diamond cubic Si (Fd-3m), Si-vacancy-assisted migration of Si-site B, path: the lowest for long-range travel, charge -1 by r2SCAN -> migration barrier 2.23 eV